{"compound": "Cu2ZnGeTe2S2", "space_group": "C2, #5", "method": "r2SCAN", "electronic permittivity by r2SCAN": 11.83}
{"compound": "Ba2Ga3Ge", "space_group": "Fmmm", "system": "(111) surface", "method": "r2SCAN+rVV10", "work function [eV]": 3.1}
{"compound": "davemaoite (CaSiO3)", "space_group": "Pm-3m, #221", "system": "neutral vacant silicon site (VSi), in the silicon-rich limit", "method": "r2SCAN", "defect formation energy [eV]": 12.6}
{"compound": "Al2SnO5", "space_group": "C2/c, #15", "method": "r2SCAN+rVV10", "shear modulus [GPa]": 122, "Young's modulus [GPa]": 309}
{"compound": "InAl3P4(210) surface", "space_group": "P-43m, #215", "method": "r2SCAN", "surface energy [J/m²]": 1.2}
{"compound": "Nb4Ru(10-10) surface", "space_group": "R-3m, #166", "method": "r2SCAN", "surface energy [J/m²]": 2.7}
{"compound": "SrMg15Ta8N24", "space_group": "P1", "method": "r2SCANh", "net moment [μB per atom]": 0.0}
{"compound": "Sr3Ga2O6", "space_group": "P2_1/c, #14", "method": "HSE06", "calculated band gap [eV]": 4.4}
{"compound": "YCo2Si2", "space_group": "I4/mmm, #139", "method": "r2SCAN", "root-mean-square Fermi velocity [10⁵ m/s]": 4.68, "plasma frequency along a [eV]": 3.47, "plasma frequency along b [eV]": 3.47, "plasma frequency along c [eV]": 5.08}
{"compound": "Ta4Ni2C(100) surface", "space_group": "Fd-3m, #227", "system": "ISPIN = 1", "method": "r2SCAN", "surface energy [J/m²]": 3.3}
{"compound": "AgIn3Sb2Te2", "space_group": "P-4m2, #115", "method": "HSE06", "energy of formation [eV per atom]": -0.3}
{"compound": "delafossite AgInO2", "space_group": "R-3m, #166", "method": "DD-RSH-CAM with spin-orbit coupling", "calculated excess of the least direct gap over the band gap by DD-RSH-CAM [eV]": 0.96}
{"compound": "Sc4P3Te", "space_group": "R-3m, #166", "method": "r2SCAN", "bulk modulus [GPa]": 92}
{"compound": "Hf4CoGe", "space_group": "P4/mcc, #124", "method": "r2SCAN", "remark": "the magnetic order is undecided", "net moment [μB per atom]": 0.0}
{"compound": "Tl3VSe4", "space_group": "I-43m, #217", "method": "r2SCAN+rVV10", "density [g/cm³]": 7.05, "energy above competing phases [meV/atom]": -47, "cohesive energy [eV/atom]": 3.48}
{"compound": "BiTa3O9", "space_group": "P2_1/m, #11", "method": "r2SCAN+rVV10", "density [g/cm³]": 8.98, "energy above competing phases [meV/atom]": 11, "cohesive energy [eV/atom]": 6.92}
{"compound": "Y5Cu2Te2", "space_group": "Cmce", "method": "HSE06", "calculated band gap [eV]": 0.0}
{"compound": "KDyZnSe3", "space_group": "Cmcm, #63", "method": "the study of doping limits (r2SCAN+rVV10, against HSE06's band edges)", "p-type doping limit above the valence-band top [eV]": 0.05, "n-type doping limit below the conduction-band bottom [eV]": 0.55, "lower doping limit [eV]": 0.05}
{"compound": "BaGa2I6", "space_group": "R3", "method": "HSE06+D3", "energy of formation [eV per atom]": -1.0}
{"compound": "Ga3AsTe2Se", "space_group": "Cm, #8", "method": "r2SCAN+rVV10", "volume [Å³ per atom]": 27}
{"compound": "Hg2CdZnS4", "space_group": "I-42m, #121", "system": "oxygen interstitial (O_i)", "method": "the study of a defect in DD-RSH-CAM (with r2SCAN's lattice and size correction)", "defect's donor level by DD-RSH-CAM, below the conduction-band bottom [eV]": 1.12, "defect's deepest level by DD-RSH-CAM, from the nearer band edge [eV]": 0.62}
{"compound": "2H-AgCoO2(10-10) surface", "system": "against: water", "method": "band alignment (HSE06, as a correction to r2SCAN+rVV10)", "margin for making hydrogen at pH 7 by HSE06 [eV]": 0.34, "margin for making oxygen at pH 7 by HSE06 [eV]": 1.20, "limiting margin for splitting neutral water by HSE06 [eV]": 0.34}
{"compound": "MgCdZn2Se4", "space_group": "I-42m", "system": "(103) surface", "method": "r2SCAN+rVV10", "surface energy [J/m²]": 0.7}
{"compound": "ScTi2PtN", "space_group": "I4/mcm", "method": "r2SCAN", "bulk modulus [GPa]": 189}